First-principles data

| Formula | Case | Functional | Nearest-neighbour O–Al spacing (minimum) [Å] | Volume of the Voronoi polyhedron around the O solute [Å3] |
|---|---|---|---|---|
| interstitially O-doped 31° (-5 -3 4)/(-3 2 1) asymmetric GB in theta-phase CuAl2 | MLIP stability rank 80/88 (rank 1 most stable), solute coverage 0.91 atoms/nm² | r2SCAN meta-GGA | 1.83 | 9.6 |